CH3CH(CH3)OH* dissociation into CH3CH(CH2)OH* + H* on the Rh(111) surface at an acac coverage of 1.9 nm⁻², 1.57 nm² cell, acac: acetylacetonate by optB88-vdW//rev-vdW-DF2 (remark: the same calculation in rev-vdW-DF2 missed its lab check on clean surfaces' barriers; the clean surface's cell may differ in width) → transition-state destabilization relative to the clean surface, both energies referenced to the gas (positive = less stable) -0.21 eV